crystal; symmetry; method; remark; bulk over shear modulus; longitudinal sound speed [km/s]; transverse sound speed [km/s]; mean sound speed [km/s]; Debye temperature [K]; minimum lattice thermal conductivity [W/(m K)]
Au2Ca7Pt2; No. 44; r²SCAN; metallic, and in good metals electrons carry most of the heat; 2.66; 3.36; 1.68; 1.89; 187; 0.41
In3Rh2Ti2Zr; No. 38; r²SCAN; metallic, and in good metals electrons carry most of the heat; 2.22; 5.02; 2.66; 2.98; 335; 0.82
O7V3; No. 59; r2SCAN+U+rVV10; -; 1.63; 6.06; 3.52; 3.91; 507; 1.4
AsFeO4; No. 74; r2SCAN+U; -; 1.81; 6.38; 3.60; 4.00; 502; 1.3
Mo4Nb3; No. 139; r²SCAN; metallic, and in good metals electrons carry most of the heat; 2.66; 6.05; 3.03; 3.40; 397; 1.0
CTaZr; No. 59; r²SCAN; metallic, and in good metals electrons carry most of the heat; 1.94; 5.42; 3.00; 3.34; 398; 1.0
C10H4Cl2N2S; No. 2; r2SCAN+rVV10; -; 1.96; 3.38; 1.86; 2.07; 267; 0.74
Zr3Pd5; P4/mmm; r²SCAN; metallic, and in good metals electrons carry most of the heat; 3.10; 4.89; 2.32; 2.61; 300; 0.79
Al2EuGe; No. 62; r²SCAN; metallic, and in good metals electrons carry most of the heat; 1.26; 4.80; 2.98; 3.28; 351; 0.77
C6H4Cl2CuN2S; No. 11; r2SCAN+rVV10; -; 2.37; 3.77; 1.96; 2.19; 283; 0.81
Ca2Ga2LaZn2; No. 166; r²SCAN; metallic, and in good metals electrons carry most of the heat; 1.19; 3.82; 2.40; 2.65; 265; 0.54
P4Pd4Ti5; No. 87; r²SCAN; metallic, and in good metals electrons carry most of the heat; 2.32; 6.31; 3.30; 3.69; 451; 1.2